Calculated properties

crystal & case & functional & remark & log10 of the permeability coefficient in mol/(m·s·Pa) at infinite dilution and 25 °C, median over 5 simulation cells & log10 of the permeability coefficient in mol/(m·s·Pa) at infinite dilution and 200 °C, median over 5 simulation cells & log10 of the permeability coefficient in mol/(m·s·Pa) at infinite dilution and 400 °C, median over 5 simulation cells & log10 of the permeability coefficient in mol/(m·s·Pa) at infinite dilution and 900 °C, median over 5 simulation cells \\
\hline
a-Y$_{2}$Si$_{2}$O$_{7}$ & one Ar atom & transition-state theory on PBE0-D3(BJ) on r²SCAN+rVV10 geometries & not checked against measurements; a learned potential made the glass; uncertain by an order of magnitude or more; a real film may be far more permeable; in some cells one of the path's saddles is unconfirmed, so the barrier may be too low, or a lower path may be missing & -79.6 & -55.5 & -43.2 & -30.8 \\